With rev-vdW-DF2, we obtain for Al-terminated Ni2Al3(10-11) with an adlayer of C atoms (slab area 1.21 × 10⁻¹⁴ cm² per cell) (remark: the surface itself rearranges) a work function of the adsorbate-covered surface at 9.9 per nm² of 4.32 eV, a mean net charge per adsorbate from Bader analysis, coverage 9.9 per nm² of -2.52 e, a work function of the adsorbate-covered surface at 12.4 per nm² of 4.90 eV and a mean net charge per adsorbate from Bader analysis, coverage 12.4 per nm² of -2.37 e. Calculations on inward diffusion of P into Si-terminated hexagonal MoSi2(10-11) (from the most stable adsorbed state of P to its most stable absorbed state at depth ≤ 2.15 Å, at 1.4 atoms/nm²) with BEEF-vdW + harmonic transition-state theory on rescaled rev-vdW-DF2 geometries and vibrations (remark: not checked against measurements; the saddle leads to a state with a displaced host atom) yield a decimal logarithm of the rate constant k in reciprocal seconds at 200 °C of -36.8, a decimal logarithm of the rate constant k in reciprocal seconds at 300 °C of -28.2 and a decimal logarithm of the rate constant k in reciprocal seconds at 400 °C of -22.1.